Calculated properties

Crystal  Space group  System  Functional  Remark  Result  experimental value
ScCo7Ga16  C2/m  -  r²SCAN  -  modulus of rigidity (G) 55 GPa; Young's modulus E 141 GPa  -
Ba7Ca16HgBr48  P31m  no spin  r²SCAN0  -  mass per unit volume 3.55 g/cm3  -
potassium nickel oxide KNi2O4  R-3m  -  r²SCAN+U  -  formation energy -1.1 eV/atom  -
zinc aluminum oxide Zn5Al18O32  Cmm2  -  HSE06  -  formation energy -2.9 eV/atom  -
barium aluminum tin oxide Ba5Al12SnO24  P3  -  r²SCAN  -  hole self-trapping energy 0.97 eV; position of the hole polaron level relative to the valence band edge 2.10 eV  -
yttrium scandium indium nitride Y2ScInN4  P2/c  -  r²SCAN  -  volume per atom 13 Å³ per atom  -
lutetium iridium boride LuIr4B4  I41/acd  (100)-oriented surface  r²SCAN  -  r2SCAN molecular adsorption energy of CH4 -0.44 eV  -
ringwoodite (dimagnesium silicate)  -  -  r²SCAN  -  mass per unit volume 3.57 g/cm3; energy relative to the most stable decomposition products 55 meV atom⁻¹; cohesion energy 5.80 eV/atom  density = 3.563 g/cm³ (γ (ringwoodite), 298 K)
KNaGe2O5  P21/c  -  r²SCANh  -  volume per atom 16 Å³ per atom  -
chalcopyrite InAlAs2  -  -  the study of doping limits (r²SCAN, against HSE06's band edges)  -  p-type doping limit above the VBM -0.34 eV; n-type Fermi-level pinning position below the conduction band edge -0.53 eV  -
NiAs-type cobalt monoarsenide  -  -  r²SCAN  -  highest magnetic moment on any atom 0.52 μB; saturation magnetization 0.00 T; absolute spin polarisation at the Fermi level 0.00 %; FM stabilisation energy against the most favourable competing order -5 meV per magnetic atom  -
CoSi3P3  Cm  (20-1)-oriented surface, NM calculation  r²SCAN  may be polar  specific surface energy 1.4 J m⁻²  -